## FeScP (#62)
r²SCAN results
shear elastic modulus: 94 GPa
modulus of elasticity: 227 GPa

## Cu$_{3}$CsO$_{2}$ (#166), (0001) face
r2SCAN+U+rVV10 results
E$_{surf}$: 0.24 J/m^2

## CsGeSe2 (C2/m)
HSE results
theoretical lowest direct bandgap: 2.25 eV

## HfPtCa$_{2}$Si$_{2}$O$_{10}$ (#2)
r²SCAN results
ρ: 5.72 g/cm3
cohesion energy: 6.21 eV atom⁻¹

## W$_{4}$ThLaSr$_{4}$N$_{12}$ (#65)
r²SCAN results
surface energy of the most stable facet and termination: 0.65 J/m^2

## K6BaTh6F30 (R-3), (02-21) surface
r²SCAN results
E$_{surf}$: 0.56 J/m^2

## TiAuAl2 (P4/mmm)
RPA on RPBE's orbitals, for r2SCAN's lowest face results
surface energy in the random phase approximation: 1.75 J/m^2

## Ga$_{15}$AgO$_{16}$F$_{16}$ (#3)
r2SCAN+rVV10 results
net magnetic moment μ: 0.00 μB per atom

## Ti2BiN (Pmmn), (001) surface, slab: large
BEEF-vdW, on RPBE's structures results
ΔE$_{ads}$ of H* (DFT, BEEF-vdW): 0.57 eV

## Zr$_{4}$Li$_{3}$O$_{2}$ (#164)
r²SCAN results
theoretical VBM–CBM gap: 0.00 eV

## CdYKSeS$_{2}$ (#160)
r2SCAN+rVV10 results
shear elastic modulus: 21 GPa
modulus of elasticity: 54 GPa

## Ru$_{8}$Ag$_{8}$O$_{27}$ (#6)
r²SCAN results
net magnetic moment μ: 0.03 μB per atom

## PtCs$_{2}$GeO$_{4}$ (#86)
HSEsol results
theoretical lowest direct bandgap: 0.76 eV
ρ: 5.50 g/cm3
E$_{hull}$ (compound itself excluded from the hull): 48 meV atom⁻¹

## RuPdTe$_{4}$ (#14), (100) face
r2SCAN+rVV10 results
E$_{surf}$: 0.63 J/m^2

## ReSc$_{2}$Si$_{2}$ (#71)
r²SCAN results
cell volume per atom: 17.1 Å³ per atom

## Sc$_{8}$B$_{8}$N$_{3}$Cl (#156)
r²SCAN results
remark: the magnetic order is undecided
largest local moment: 0.22 Bohr magnetons
magnetization: 0.02 T
Fermi-level spin polarization magnitude: 3 %
energy change from FM to the most stable non-FM ordering: 2 meV per magnetic atom

## Al$_{2}$CdSiSb$_{4}$ (#121), (103) face
r2SCAN+rVV10 results
E$_{surf}$: 0.74 J/m^2

## RbAsN$_{2}$ (#122)
r²SCAN results
net magnetic moment μ: 0.00 μB per atom

## BiLiSe$_{2}$ (#166)
HSE results
theoretical VBM–CBM gap: 1.54 eV

## ThH2S (Pmmn)
HSE results
theoretical VBM–CBM gap: 2.64 eV

## Cu$_{7}$O$_{4}$ (#166)
r²SCAN results
bulk modulus: 78 GPa

## OsCsO$_{4}$ (#60), (110) face
r2SCAN+rVV10 results
remark: perhaps lowered by a distortion
E$_{surf}$: 0.19 J/m^2

## V$_{4}$Ti$_{19}$O$_{48}$ (#12), (010) face, on: anion
r2SCAN+U results
anion-site hydrogen adsorption energy ΔE$_{ads}$: -1.71 eV

## Al$_{2}$BaAs$_{2}$ (#14)
DFT-LDA results
hydrogenic donor binding energy: 17.8 meV
hydrogenic donor radius: 19.7 Å
effective static dielectric constant seen by a point charge: 20.1

## GaHgSr$_{2}$ (#225)
r²SCAN results
bulk modulus: 34 GPa

## CuY$_{2}$LuO$_{6}$ (#13)
r²SCAN results
cell volume per atom: 12.7 Å³ per atom

## MoCoBa$_{2}$O$_{6}$ (#225), u: Mo 7
r2SCAN+U with 7 eV on Mo results
OER overpotential: 0.53 V
Gibbs free energy change for converting adsorbed OH to adsorbed O: 1.65 eV
ΔG_OH*: 0.06 eV

## Bi$_{3}$Li$_{2}$RbSe$_{3}$S$_{3}$ (#12)
HSE results
theoretical VBM–CBM gap: 1.87 eV

## GaZr$_{2}$Hf (#123)
r²SCAN results
cell volume per atom: 20.3 Å³ per atom

## Ti$_{2}$CBi$_{2}$ (#166), (0001) face
r²SCAN results
WF: 4.10 eV

## GeO$_{2}$ (#8)
r²SCAN results
net magnetic moment μ: 0.00 μB per atom

## W$_{5}$Ge$_{3}$ (#140), (321) face
r²SCAN results
E$_{surf}$: 1.70 J/m^2